First-principles data

1. β-Si₃N₄(0001) (NH₂: 6.0/nm², NH: 6.0/nm²), reaction N-H* + TiBr4 → N-TiBr3* + HBr (first ligand exchange), 1.50 nm² cell: transition-state theory on HSE06-D3(BJ)//r2SCAN+rVV10 (remark: r2SCAN+rVV10 missed its lab check on barriers; a lower path may exist) log10 of the rate constant of crossing the barrier in s⁻¹ (from an intermediate, 400 °C) 5.6